Simulation summary

Formula, Space group, System, Theory, ¹⁷O quadrupolar coupling constant CQ [MHz], net unpaired spin inside the atomic Voronoi polyhedron [electrons]
InGaZnO4, P2/m, "N_O–Al_Ga complex, Ga and Zn ordered in rows, charge +2, spin 1/2, on the O site with 2 Ga and 2 Zn at a mean 1.99 Å, about Cs symmetry, nucleus: O with 1 N at 1.37 Å, 1 Al at 2.04 Å and 1 In at 2.23 Å, 1.37 Å from the atom with the most spin", r²SCAN on HSE06 geometries, -10.9, 0.321